We ran PBEsol on HSE06 geometries on a palladium-on-hafnium substitution in m-HfO<sub>2</sub> (charge -1, spin 1/2, about C1 symmetry, nucleus: Hf with 7 O at 1.99 to 2.30 Å, 3.92 Å from the atom with the most spin) and found that its Voronoi atomic spin population ρ is 0.012 electrons. When a defect pair of a carbon-on-oxygen substitution and a carbon-on-oxygen substitution in ordered Hf<sub>0.5</sub>Zr<sub>0.5</sub>O<sub>2</sub> (Pc, monoclinic) (polar orthorhombic phase, Hf and Zr in alternate (001) planes, charge -1, spin 1/2, on the O site with 2 Hf and 2 Zr at a mean 2.19 Å and the O site with 2 Hf and 2 Zr at a mean 2.19 Å, about C1 symmetry, nucleus: C with 1 C at 1.46 Å, 2 Zr at 2.19 to 2.21 Å and 2 Hf at 2.33 to 2.56 Å, part of the defect and with the most spin) is calculated with r2SCAN on HSE06 geometries (remark: this charge is never the stable one), the Voronoi atomic spin population ρ is 0.400 electrons. We ran DD-PBE0 on HSE06 geometries on a defect pair of a substitutional aluminum dopant and a substitutional selenium dopant in Si (charge 0, spin 1/2, about C3v symmetry, nucleus: Si with 4 Si at 2.35 to 2.36 Å, 5.81 Å from the atom with the most spin, mean of 6 alike) (remark: probably depends on the cell's size) and found that its Voronoi atomic spin population ρ is 0.008 electrons. When vanadium (V, which isn't a vacancy) on Si's site next to a vacancy of Si in 4H-SiC (P63mc) (4H polytype, charge -2, spin 1/2, on the hexagonal site of Si and the quasi-cubic site of Si, about C1 symmetry, nucleus: Si with 4 C at 1.82 to 1.91 Å, 1.82 Å from the atom with the most spin) is calculated with PBEsol on HSE06 geometries (remark: the ground state is unsure), the Voronoi atomic spin population ρ is 0.009 electrons.